Calculated properties

Task: estimate the LDA result for ordered Sn$_{0.25}$Si$_{0.75}$ [P3m1, No. 156] (+3.6% strain along [1$\bar{1}$00], no Poisson relaxation).
Answer: energy difference ΔE with respect to the unstrained lattice 13.15 meV/atom and σ$_{uniaxial}$ (tensile > 0) 5.112 GPa

Q: What does CHGNet 0.3.0 (machine-learned potential) give for Ca3In [Fm-3m] (+0.75% biaxial strain in the (111) plane)?
A: The energy difference ΔE with respect to the unstrained lattice is 0.563 meV/atom and the average in-plane stress (tensile positive) is 0.355 GPa.

Q: What does LAK give for ordered InP$_{0.25}$As$_{0.75}$ [R3m, No. 160] ((0001) biaxial strain, ε$_{∥}$ = +4.5%, ε$_{⊥}$ = 0)?
A: The energy difference ΔE with respect to the unstrained lattice is 42.93 meV/atom and the average in-plane stress (tensile positive) is 4.944 GPa.

Task: estimate the GGA-PBEsol result for t-ZrO$_{2}$ (ε_[110] = -0.75%, uniaxial).
Answer: energy difference ΔE with respect to the unstrained lattice 0.864 meV/atom and σ$_{uniaxial}$ (tensile > 0) -3.208 GPa

Q: What does PET-MAD-S 1.6 (machine-learned potential) give for ordered Ta$_{0.5}$Nb$_{0.5}$P [Imm2, No. 44] (+2% (001) biaxial strain)?
A: The energy difference ΔE with respect to the unstrained lattice is 12.13 meV/atom and the average in-plane stress (tensile positive) is 6.029 GPa.

Task: estimate the SevenNet-0 (machine-learned potential) result for ordered Ga$_{0.75}$Al$_{0.25}$P [R3m, No. 160] (-1.2% (0001) biaxial strain).
Answer: energy difference ΔE with respect to the unstrained lattice 2.380 meV/atom and average in-plane stress (tensile positive) -1.546 GPa

Q: What does GGA-PBEsol give for GaAl$_{2}$As$_{3}$ [P3m1, No. 156] (+2.4% (0001) biaxial strain)?
A: The energy difference ΔE with respect to the unstrained lattice is 12.39 meV/atom and the average in-plane stress (tensile positive) is 3.505 GPa.

Task: estimate the SevenNet-0 (machine-learned potential) result for ZnSnSb2 [I-42d] (+2.4% biaxial strain in the (001) plane, other dimensions held).
Answer: energy difference ΔE with respect to the unstrained lattice 9.807 meV/atom and average in-plane stress (tensile positive) 1.884 GPa

Task: estimate the PET-OMat-S+D3(BJ) (machine-learned potential) result for WS2 [P63/mmc] (+1.2% biaxial strain in the (0001) plane).
Answer: energy difference ΔE with respect to the unstrained lattice 4.225 meV/atom and average in-plane stress (tensile positive) 3.145 GPa

Q: What does GGA-PBE give for CuNbO$_{3}$ [R$\bar{3}$c, No. 167] (ε_[11$\bar{2}$0] = -3%, uniaxial)?
A: The energy difference ΔE with respect to the unstrained lattice is 3.762 meV/atom and the σ$_{uniaxial}$ (tensile > 0) is -3.506 GPa.

Q: What does r²SCAN give for NbMnCoAl [F$\bar{4}$3m, No. 216] (-1.5% (001) biaxial strain)?
A: The energy difference ΔE with respect to the unstrained lattice is 8.074 meV/atom and the average in-plane stress (tensile positive) is -6.790 GPa.

Q: What does r²SCAN give for a sheet of Ti2Se3S (+4.5% biaxial strain in its plane)?
A: The energy difference ΔE with respect to the unstrained lattice is 43.28 meV/atom and the average in-plane stress (tensile positive) is 4.335 N/m.

Task: estimate the CHGNet 0.3.0 (machine-learned potential) result for ordered Ge$_{0.2}$Si$_{0.8}$ [R3m, No. 160] (-2.25% strain along [11$\bar{2}$0], no Poisson relaxation).
Answer: energy difference ΔE with respect to the unstrained lattice 3.695 meV/atom and σ$_{uniaxial}$ (tensile > 0) -2.620 GPa

Task: estimate the GGA-PBE result for ordered Mg$_{0.5}$Zn$_{0.5}$O [Pmn2$_{1}$, No. 31] ((001) biaxial strain, ε$_{∥}$ = +1.6%, ε$_{⊥}$ = 0).
Answer: energy difference ΔE with respect to the unstrained lattice 5.199 meV/atom and average in-plane stress (tensile positive) 4.319 GPa

Task: estimate the PBE+D3(BJ) result for ZrPtSe$_{4}$ [P2/c, No. 13] ((100) biaxial strain, ε$_{∥}$ = +1%, ε$_{⊥}$ = 0).
Answer: energy difference ΔE with respect to the unstrained lattice 1.760 meV/atom and average in-plane stress (tensile positive) 1.227 GPa

Q: What does GFN1-xTB (tight binding) give for TiO$_{2}$ [Fd$\bar{3}$m, No. 227] ((001) biaxial strain, ε$_{∥}$ = +2.25%, ε$_{⊥}$ = 0)?
A: The energy difference ΔE with respect to the unstrained lattice is 9.131 meV/atom and the average in-plane stress (tensile positive) is 2.921 GPa.

Q: What does PET-OMat-S (machine-learned potential) give for Zn$_{3}$As$_{2}$ [Ia$\bar{3}$, No. 206] (+2% (001) biaxial strain)?
A: The energy difference ΔE with respect to the unstrained lattice is 3.782 meV/atom and the average in-plane stress (tensile positive) is 1.382 GPa.

Task: estimate the CHGNet 0.3.0+D3(BJ) (machine-learned potential) result for an ultrathin sheet of WMo$_{2}$S$_{6}$ (biaxially strained in plane by +1.6%).
Answer: energy difference ΔE with respect to the unstrained lattice 7.050 meV/atom and average in-plane stress (tensile positive) 2.246 N/m

Task: estimate the AM05+U result for Ni2AsBr [#115] (+1.2% uniaxial deformation along [100]).
Answer: energy difference ΔE with respect to the unstrained lattice 0.591 meV/atom and σ$_{uniaxial}$ (tensile > 0) 0.989 GPa

Task: estimate the GGA-PBE result for KAg2AsO4 [I-42m] (+3% uniaxial strain along [110], other dimensions held).
Answer: energy difference ΔE with respect to the unstrained lattice 3.056 meV/atom and σ$_{uniaxial}$ (tensile > 0) 2.191 GPa

Q: What does GFN1-xTB (tight binding) give for ordered Zr$_{0.25}$Ti$_{0.75}$O$_{2}$ [P$\bar{4}$m2, No. 115] (ε_[001] = +3%, uniaxial)?
A: The energy difference ΔE with respect to the unstrained lattice is 1.744 meV/atom and the σ$_{uniaxial}$ (tensile > 0) is 1.688 GPa.

Q: What does LDA give for RuCoNi$_{2}$Si$_{8}$ [P2/m, No. 10] (-3% (001) biaxial strain) (remark: doubtful)?
A: The energy difference ΔE with respect to the unstrained lattice is 23.45 meV/atom.

Q: What does r²SCAN give for PbMg$_{2}$SeTe$_{2}$ [Imm2, No. 44] (+2% strain along [010], no Poisson relaxation)?
A: The energy difference ΔE with respect to the unstrained lattice is 2.233 meV/atom and the σ$_{uniaxial}$ (tensile > 0) is 1.004 GPa.

Task: estimate the PET-OMAD-S (machine-learned potential) result for CsCu$_{2}$Br$_{3}$ [Cmcm, No. 63] (ε_[010] = +1%, uniaxial).
Answer: energy difference ΔE with respect to the unstrained lattice 0.071 meV/atom and σ$_{uniaxial}$ (tensile > 0) 0.080 GPa